Calculated properties

Calculations on a surface Zr atom (bonded to 6 O, and to O of the adsorbate; 1.5 Å below the adsorbate-free surface's top heavy atom) beside the adsorbed product of the step (O)2Zr(C5H5)(NMe2)* + H2O → (O)2Zr(C5H5)(OH)* + HNMe2 (earlier: ZrCp(NMe2)3 binds at O-H and loses NMe2 as HNMe2, then the grafted group loses NMe2 as HNMe2 to another O-H) on hydroxylated monoclinic ZrO2(-111), with 4.5 bridging OH per nm² (coverage 0.75 per nm²) with r²SCAN+rVV10 (remark: the product may have lower forms) yield a shortest bond length Zr-O of 2.06 Å, a longest bond length Zr-O of 2.27 Å and a bond length Zr-O (to the adsorbate) of 2.19 Å.
Calculations on Ba2 N1 (#166) (r2SCAN structure) with LAK + Boltzmann transport with a constant mean free path (remark: the same calculation in r2SCAN missed its lab check; without dispersion, so weakly bound layers or chains may lie too far apart; so anisotropic that a polycrystal's value can lie far from the mean) yield an apparent carrier density from the size of the mean Hall coefficient at 295 K of 0.675 ×10²² cm⁻³ and a Hall mobility at 295 K per nm of mean free path of 2.18 cm²/(V s).
With rev-vdW-DF2, we obtain for Ir(CH2CCH2)(CO)3(ads) on IrSi(011) (b < a < c setting) with outermost Si layer a shortest bond from adsorbate Ir to surface Si of 2.51 Å, a shortest bond from adsorbate Ir to surface Ir of 2.78 Å, a shortest bond from adsorbate C to surface Si of 1.91 Å, a shortest bond from adsorbate C to surface Ir of 1.98 Å, a longest Ir-C bond length within the adsorbate of 2.25 Å and a longest C-C bond length within the adsorbate of 1.53 Å.
With transition-state theory on ωB97M-V//r²SCAN+rVV10, we obtain for the reaction O-H* + HfCpCl3 → O-Hf(C5H5)Cl2* + HCl (HfCpCl3 = trichloro(cyclopentadienyl)hafnium) on a-Al2O3 slab with 7.2 surface OH per nm² (1.11 nm² cell, gas at 10 Pa) (remark: r2SCAN+rVV10 missed its lab check on sticking probabilities; a higher saddle may lie on the way; a lower path may exist; one patch of a glass that a learned potential made; other bonds change too; the slab has a lower form; with estimated vibrations) a log10 of the reverse rate constant in s⁻¹ (250 °C) of 9.7 and a log10 of the reaction probability per collision (250 °C) of 0.0.
Calculations on interstitial O in amorphous In-Ga-Zn oxide (In:Ga:Zn = 2:1:1) (at a site where it rests at charge 0 as a peroxide ion, with O bonded to In at 2.19 Å, In at 2.19 Å, and O bonded to Zn at 1.94 Å, Zn at 2.04 Å) with HSE06 (remark: a learned potential made the glass; not checked against measurements, and a related check on crystals missed; one site in one model) yield a transition level above valence band (0/-2) of 1.43 eV.
Calculations on Hf1 Os1 P1 (#189) (r2SCAN structure) with HSE06 yield a mean Fermi velocity of 3.88 ×10⁵ m/s.
Calculations on the H3PO4-induced splitting of the Si–N bond in a water-solvated silicon nitride cluster (Si(NH2)2(OH)-N(SiH3)2) (3 further explicit waters, etchant at 1 mol/L, associative path) with LC-ωPBE-D3(BJ)/SMD//B3LYP-D4 (remark: this method missed its lab check) yield a Gibbs energy of the product complex relative to the separated reactants (25 °C) of -28.1 kJ/mol.
With HSE06, we obtain for Ga vacancy (V_Ga) in an unsupported GaSe monolayer (remark: such values missed their lab check) a transition level above valence band (+1/0) of 0.72 eV, a transition level below conduction band (+1/0) of 2.12 eV, a transition level relative to the vacuum level (+1/0) of -5.59 eV, a transition level above valence band (0/-1) of 0.78 eV, a transition level below conduction band (0/-1) of 2.07 eV and a transition level relative to the vacuum level (0/-1) of -5.54 eV.
With PBE0-D3(BJ)//ωB97X-D3(BJ), we obtain for the gas-phase DEA channel SiOF(OH) + e⁻ → SiOF + OH⁻ (remark: not checked against measurements) a thermochemical threshold energy at 0 K of 3.55 eV.
Calculations on the reaction Hf-O + H2 → Hf-H + H-O of one molecule with one Hf-O bond in amorphous-phase HfO2 (at one 1.91 Å bond picked for a low product, with the attacked Hf bonded to 6 O, and the leaving O to 2 Hf at an angle of 140° to the bond) with PBE0-D3(BJ) on r²SCAN+rVV10 geometries (remark: a learned potential made the glass; the attacked bond doesn't fully break) yield a calculated gap of the cell at Γ (at the transition state) of 5.73 eV and a calculated gap of the cell at Γ (in the product) of 5.84 eV.
Calculations on a perovskite BaTiO3 supercell of 8 formula units with 1 Ti replaced by Ca and 1 O removed (lowest arrangement found, stress-free, space group P1) with DD-PBE0 on r²SCAN+rVV10 geometries (remark: not checked against measurements; a lower form of the perovskite cell exists; functionals give different space groups) yield a calculated band gap of 4.0 eV.
Calculations on HfO2, tetragonal, S.G. P42/nmc, 12.5% of cation sites occupied by Si (stress-free, one quasi-random Hf28Si4O64 cell) with PBEsol (remark: not checked against measurements; the tetragonal cell is distorted, and is tetragonal only on average; the cell is held, and may deform if free) yield a mean optical permittivity of 4.91.
With PBE0-D3(BJ)//ωB97X-D3(BJ), we obtain for gaseous ReF4⁺ (triplet, cation of: rhenium tetrafluoride) (remark: the singlet is spin-contaminated, so the true gap is probably about twice this) an electronic energy of the singlet relative to the triplet of 0.34 eV.
Calculations on the solution-phase reaction Ti(OH)2(OOH)(NHTi(OH)3) + H3PO4 = Ti(OH)2(OOH)(OP(O)(OH)2) + Ti(OH)3(NH2) (as written, in water) (undissociated molecules at 1 mol/L in pure water, no explicit solvent) with ωB97M-V/SMD//B3LYP-D4 (remark: checked against only a few measurements) yield a Gibbs energy of reaction at 25 °C of -74.1 kJ/mol and an electronic energy of reaction of -77.5 kJ/mol.
With r2SCAN, we obtain for an isolated 0.69 nm thick (111) slab of Al1 Ti1 (#123) (indices of the four-atom cell, 3 atomic layers, 300 K, current along [1-10]) (remark: not checked against measurements; magnetic here, unlike the bulk, perhaps spuriously; functionals differ widely on its moments) a ballistic conductance per width of 3.37 G₀/nm, a ballistic conductance per cross-sectional area of 0.377 ×10¹⁵ S/m², a ratio to the bulk's ballistic conductance per area of 0.448, a ratio to the bulk's conductivity (at the same constant relaxation time) of 0.319 and a share of the ballistic conductance in the majority spin channel of 57 %.
With transition-state theory on r²SCAN+rVV10, we obtain for the reaction Ru(EtCp)2 → Ru(EtCp)* + EtCp* (Ru(EtCp)2 = bis(ethylcyclopentadienyl)ruthenium) at a full inhibitor layer of aniline (bound by aniline → C6H6N* + ½ H2; 5.4 per nm²), less one molecule per cell, on clean Cu(111) (1.48 nm² cell, gas at 10 Pa) (remark: not checked against measurements; a surface atom is drawn up, over an unknown barrier; from a constrained structure, not a true saddle; the final products' energy is unknown; the top may be a constrained point on the way into the layer; with estimated vibrations) a log10 of the net rate per site in s⁻¹, ignoring competing reactions (150 °C) of -55.6, a log10 of the net rate per site in s⁻¹, ignoring competing reactions (250 °C) of -45.1 and a log10 of the net rate per site in s⁻¹, ignoring competing reactions (350 °C) of -37.9.